First-principles data

formula  space group  method  formation energy from the elements [eV atom⁻¹]
HfVO4  P2/c, monoclinic  r2SCANh  -3.3
NiRh14  P42/mnm  r2SCAN meta-GGA  0.2
IrCuAl2  Cmme, orthorhombic  r2SCAN+rVV10  -0.7
MgCoNi  Cmcm, orthorhombic  r2SCAN meta-GGA  -0.1